With LDA, we obtain for In_Al (next to 2 P and 2 Sb) in Ga6Al2P7Sb (P1) (1 out of 4) (remark: doubtful: it includes the strain energy of another functional's geometry) an energy of substitution of 0.78 eV.

With r2SCAN, we obtain for neutral V_Sr in SrHgO2 (R-3m) (28-atom simulation cell) a calculated maximum bandgap in the neighbourhood of the Fermi energy of 2.843 eV and a calculated energy separation between the highest filled and lowest empty states of 0.000 eV.

Calculations on HgGaTeI (P3m1) with HSE06+D3 yield a cell length a of 4.149 Å, a c-axis lattice parameter of 9.122 Å, a crystal density of 6.409 g/cc, an average nearest-neighbour interatomic distance of 2.670 Å and an avg. interlayer spacing of 9.122 Å.

Calculations on the (1 1 0) surface of quaternary Heusler TiFeCoSn (t_film = 4.2 Å) with r2SCAN (remark: doubtful) yield a calculated energy gap of 0.00 eV.

Calculations on the (1 1 0) surface of Pt5Ag (P4/mmm) (t_film = 5.9 Å) with PBEsol yield a work function φ of 5.53 eV.

Calculations on CoCu4Al5 (C2/m) with SevenNet-0 (machine-learned potential) yield an average volume per atom of 13.7 Å^3/atom.

Calculations on the (1 0 0) surface of LaCuZnGa2 (I-4m2) (t_film = 8.5 Å) with LDA yield a work function φ of 3.84 eV.

Calculations on the (100) surface of CaZnGa3 (I4mm) (4.1 Å film) with r2SCAN yield an average nearest-neighbour interatomic distance of 2.679 Å, a film thickness measured between the outermost atomic centers of 2.423 Å and a separation of the closest pair of atoms of 2.566 Å.

Calculations on the (100) surface of ScRuNiSi2 (I-4m2) (11.5 Å film) with r2SCAN yield a surface energy γ of 2.25 J m⁻².

With r2SCAN, we obtain for S_Te in zincblende CdTe (1 out of 16) a cell length a of 6.514 Å, an average distance from the dopant site to its 4 nearest neighbors of 2.595 Å and a change in cell volume per atom of -1.949 %.

With r2SCAN, we obtain for Pt substituting for Ir in Sr5Ir3O12 (P-62m) (1 in 6) a mean density of states in a window of roughly ±0.4 eV centred on EF of 0.491 states/eV per atom.

Calculations on the (0 0 1) surface of K2Pd3Te4 (Fmmm) (t_film = 13.5 Å) with optB88-vdW yield an electron affinity (EA) of 3.37 eV.

With r2SCAN, we obtain for neutral V_Ag (next to 6 Ag, 2 Au and 4 Pt) in PtAuAg2 (Pmm2) (32-atom simulation cell) a mean density of states in a window of roughly ±0.4 eV centred on EF of 0.365 states/eV per atom.

With HSEsol, we obtain for PtSe2 (R-3m) a calculated energy gap of 0.85 eV. As measured, PtSe2 (1T, P-3m1) has a band gap of 0.62 eV (film, bilayer, scanning tunneling spectroscopy).

With HSE06, we obtain for Pd_Ge in Zr3GeO8 (I-42m) (1 out of 4) a calculated maximum bandgap in the neighbourhood of the Fermi energy of 3.075 eV and a calculated energy separation between the highest filled and lowest empty states of 3.075 eV.

With PBEsol, we obtain for Fe2CoGe (F-43m) an elastic stiffness coefficient c44 of 135.9 GPa, a largest local spin magnetic moment μ_spin of 2.620 μ_B and a VRH Poisson's ratio of 0.331.